As measured, YAgSe2 (orthorhombic, AgErSe2 type, P212121) has a density of 5.79 g/cm³ (X-ray density). YAgSe₂ (P3̄m1, No. 164) was studied in hybrid DFT (HSE06), where its lattice parameter a equals 4.074 Å, its length of lattice vector c equals 6.746 Å, its theoretical density equals 6.075 g/cm³, its mean nearest-neighbour (NN) spacing equals 2.881 Å and its shortest interatomic distance equals 2.868 Å.
C substituting for Ge (next to 4 Si) in SnSiGe2 (P-4m2) (1 in 16) was studied in DFT-PBEsol, where its calculated E_gap (HOMO-LUMO) equals 0.000 eV.
Within rVV10, a two-dimensional (2D) nanosheet of zinc indium sulfide (R3m, No. 160) (layer count 2) (remark: doubtful) is found to have a work function of 4.1 eV.
Cobalt on the nickel site (Co_{Ni}) (site 2 of 4) in Ni₉Si₂Sb (P4/mmm, No. 123) (dopant: Co, 5.56%) was studied in DFT-PBEsol, where its N(E) within ~0.4 eV of EF equals 0.659 states/eV per atom.
Within DFT-PBEsol, Cr₂Mn₃Al (P4/mmm, No. 123) is found to have a lattice parameter a of 2.796 Å, a length of lattice vector c of 8.507 Å, a theoretical density of 7.383 g/cm³, a mean nearest-neighbour (NN) spacing of 2.390 Å and a shortest interatomic distance of 2.344 Å.
The (0001) surface of Pt3Ag2 (R-3m) (11.7 Å film) was studied in rev-vdW-DF2 (remark: doubtful: it includes the strain energy of another functional's geometry), where its E_surf equals 1.5 J/m².
The (110) surface of TaMn₂Ge (Fm3̄m, No. 225) (10.4 Å thin film) was studied in r2SCAN+rVV10, where its net magnetic moment μ equals 1.4 μ_B/atom.
The (001) surface of TaRhSi (Pnma) (10.9 Å film) was studied in DFT-PBEsol, where its work function equals 4.3 eV.
Within DFT-PBEsol, Ta3C2 (R-3c) is found to have a volume of 13 A^3/atom.
A (001) surface slab of Y₂Sb (slab thickness of about 8 Å) was studied in DFT-PBEsol, where its calculated bandgap energy equals 0.0 eV.
A two-dimensional (2D) nanosheet of NbSn₂S₆ was studied in hybrid DFT (HSE06), where its N(E) within ~0.4 eV of EF equals 0.169 states/eV per atom.
Within DFT (r2SCAN), a (010) surface slab of Y₂ScRh₃ (roughly 14 Å in thickness, a {110} face of the cubic parent, outermost rhodium substituted with platinum) (remark: doubtful) is found to have a N(E) within ~0.2 eV of EF of 0.419 states/eV per atom.
Within OFR2, Sr₃RhN₃ (P6₃/m, No. 176) is found to have a N(E) within ~0.4 eV of EF of 0.610 states/eV per atom.
Within hybrid DFT (HSE06), SrZn₂Sn₂ (P2₁/m, No. 11) is found to have a calculated bandgap energy of 0.0 eV.
A neutral Ag vacancy in NbAgIn2 (P4/mmm) (32-atom cell) was studied in optB88-vdW, where its N(E) within ~0.4 eV of EF equals 0.401 states/eV per atom.
Within DFT (LDA), the (100) surface of CaRuIrSi₂ (I4̄m2, No. 119) (8.2 Å thin film) (remark: doubtful: it includes the strain energy of another functional's geometry) is found to have an E_surf of 2.2 J/m².
The (112̄0) surface of HoTlS₂ (R3̄m, No. 166) (4.0 Å thin film) was studied in CHGNet 0.3.0 (machine-learned potential) (remark: not the ground state), where its E_surf equals 0.4 J/m².
Chlorine on the carbon site (Cl_{C}) in Cr₂₃C₆ (Fm3̄m, No. 225) (1/6 substitution) was studied in hybrid DFT (HSE06), where its N(E) within ~0.4 eV of EF equals 0.539 states/eV per atom.
Within DFT (r2SCAN), the neutral cadmium vacancy (V_{Cd}) (site 3 of 5) in MgCd₅S₄Te₂ (Cm, No. 8) (supercell size: 36 atoms) (remark: doubtful: the moment doesn't fit the electron count, so bands are partly filled on this k-mesh) is found to have a M_tot per cell of 1 μB and a highest spin moment of any atom of 0.126 μB.
Within DFT-PBEsol, a neutral Al vacancy (site 1 of 2) in Ti5CuAl4 (P4/mmm) (40-atom cell, from the pure elements) is found to have a formation enthalpy of 2.9 eV.
The neutral tungsten vacancy (V_{W}) (next to 2 Mo, 4 Ta and 2 W) in Ta₂W₃Mo₂ (C2/m, No. 12) (28 atoms per supercell, pure elements as reference) was studied in hybrid DFT (HSE06) (remark: doubtful: it includes the strain energy of another functional's geometry), where its formation enthalpy equals 4.1 eV.
Within r2SCAN-L, Ca₃Au₉Sn₂ (C2/m, No. 12) (remark: doubtful: it includes the strain energy of another functional's geometry) is found to have a formation energy from the elements of -0.5 eV/atom.
Ti₄CuTe₈ (F4̄3m, No. 216) was studied in vdW-DF-C09, where its N(E) within ~0.4 eV of EF equals 0.729 states/eV per atom.
Within HSE03, the (001) surface of Nb2W (I4/mmm) (4.9 Å film) (remark: doubtful: it includes the strain energy of another functional's geometry) is found to have an E_surf of 2.6 J/m².